{"formula": "amorphous As35Sb31Se21Te13", "xc": "r2SCAN+rVV10", "remark": "a learned potential made the glass", "electronic dielectric constant ε_el": 17.5, "static dielectric constant": 32.8}
{"formula": "64.8SiO2–25.3ZnO–6Y2O3–3.8Na2O glass (mol%)", "xc": "r2SCAN+rVV10", "remark": "a learned potential made the glass", "electronic dielectric constant ε_el": 2.62, "static dielectric constant": 6.84}